We ran DFT (r2SCAN) on BaCdH₂O₂At₂ in Cm and found that its volume is 25.5 Å³/atom.